{"formula": "gas-phase electron-impact dissociative ionization e + SiHCl2Br → SiCl2Br⁺ + H + 2e", "xc": "B2GP-PLYP-D3(BJ)//ωB97X-D3(BJ)", "remark": "not checked against measurements", "thermochemical threshold at 0 K [eV]": 11.48}
{"formula": "the gas-phase dissociative ionization e⁻ + CuCp(py) → Cu(py) + Cp⁺ + 2 e⁻", "case": "py: pyridine", "xc": "ωB97M-V//ωB97X-D3(BJ)", "remark": "not checked against measurements", "thermochemical threshold at 0 K [eV]": 11.65}